- Ta5RhPt4(101) surface in P4/mmm, 8.3 Å thick layer: hybrid DFT (HSE06) theoretical bandgap energy 0.00 eV